In experiments on SnSe2 (P-3m1), the electron affinity is 5.18 eV (n-type). When SnSe$_2$ (110) (I-42d) (22.3 Å thick layer) is calculated with PBE+D3(BJ), the EA is 5.1 eV.

We ran PBE+D3(BJ) on CsICl$_2$ (11-20) (R-3m) (12.0 Å thick layer) and found that its EA is 3.6 eV.

We ran PBE on a 2D sheet of BiSb$_3$Se$_2$Te$_4$ and found that its EA is 4.5 eV.

We ran HSE06@PBE on Ruddlesden-Popper Ba$_2$ZrO$_4$ (001) (20.2 Å thick layer) and found that its EA is 0.8 eV.